Within r2SCAN+rVV10, the reaction W-O + HF → W-F + H-O of one molecule with one W-O bond in amorphous WO3 network (one bond chosen as representative, 1.94 Å long, coordination 6 O at the attacked W and 2 W at the leaving O, angle at that O 121°) (remark: barely checked against measurements; a learned potential made the glass; its cells are open ones, with large voids; probably about 0.2 eV too low, to judge by coupled cluster on molecules; the search is unsure in glasses with a metal; the attacked bond doesn't fully break) is found to have a reaction barrier measured from the free molecule and the empty glass of 0.62 eV and a ΔE‡ relative to the molecule's lowest minimum beside the bond of 0.97 eV.
Within ωB97X-D3(BJ), the metathesis reaction SiBr2(CH3)2 + Al(CH3)3 → SiBr(CH3)3 + Al(CH3)2Br in the gas phase is found to have a ΔSr(T = 298 K, P = 1 bar) of -1.5 J/(mol K) and a ΔZPE of reaction of 4.7 kJ/mol.
Within HSE06 on r2SCAN geometries, an O atom (bonded to 4 In at 2.07 to 2.46 Å) in amorphous In-Zn-O with In:Zn = 5:1 (melt-quench model no. 7, without defects) (remark: such values missed their lab check; a learned potential made the glass) is found to have a C_Q (e²qQ/h) of ¹⁷O of 3.59 MHz.
Within transition-state theory on RPBE with PBEsol's prefactor, a single Bi adatom at a type-A step edge (square microfacet) of Pt(111) (remark: the same calculation in r2SCAN+rVV10 missed its lab check on barriers) is found to have an intralayer hop rate per path on the terrace, 25 °C of 4.2e+08 s⁻¹, an intralayer hop rate per path on the terrace, 100 °C of 2.2e+09 s⁻¹, an intralayer hop rate per path on the terrace, 250 °C of 1.5e+10 s⁻¹ and an intralayer hop rate per path on the terrace, 400 °C of 4.2e+10 s⁻¹.
An In atom (with a share of the trapped electrons; neighbours O at 2.11, 2.27 and 2.28 Å; nearest metal In at 2.94 Å; 2.64 Å from the defect) at an O vacancy holding one H (charge -1; as H on metal; the missing O was bonded to 2 In and 2 Zn; nearest metals Zn at 1.7 Å, In at 2.2 Å, Zn at 2.3 Å, In at 2.6 Å and Zn at 3.7 Å) in amorphous In-Ga-Zn oxide (In:Ga:Zn = 3:1:1) was studied in LAK on r2SCAN geometries (remark: such values missed their lab check, which had only other elements; a learned potential made the glass; it may ionize in a larger cell; metals trap two of the electrons, and in HSE06 such forms are almost never as stable as charge +1; the sign means little, as η is near 1), where its ¹¹⁵In C_Q equals 246 MHz and its η (EFG) equals 0.96.
The reaction Ga* + F* + Si(CH3)3(OCH3)(g) → Ga(OCH3)* + SiF(CH3)3(g) at a top Ga atom (originally bonded to 6 F) on GaF3(01-12) (6-fold coordinated site) (surface unit cell of 2.01 nm²) was studied in rev-vdW-DF2//r2SCAN+rVV10 (remark: not checked against measurements; a state may be metastable), where its energy change on ligand uptake equals -0.78 eV.
Within ωB97X-D3(BJ), the oxidative addition reaction PtCl2(CO) + H2S → PtH(SH)Cl2(CO) in the gas phase is found to have a Hirshfeld atomic charge on platinum in reactant 1 of 0.41 e, a S–H interatomic distance for the bond undergoing reaction in the second reactant of 1.34 Å, a BO_Mayer(S–H) of the reacting bond in reactant 2 of 0.99 and a q(S) (Hirshfeld, second reactant) of -0.13 e.
An O atom (neighbours Ga at 1.87 Å (which has 4 O), Ga at 1.98 Å (4 O), Zn at 2.05 Å (3 O), In at 2.18 Å (5 O); 2.54 Å from the defect) at an O vacancy (charge 0; the missing O was bonded to 2 In, 1 Ga and 1 Zn; nearest metals Zn at 1.7 Å, Ga at 1.7 Å, In at 2.4 Å, In at 2.4 Å and Ga at 3.3 Å) in amorphous multicomponent oxide with In, Ga and Zn cations in a mole ratio of 4:1:1 was studied in HSE06 ΔSCF on r2SCAN geometries (remark: not checked against measurements; a learned potential made the glass), where its O 1s XPS binding energy shift vs. the mean over O atoms in the defect-free film equals 0.96 eV.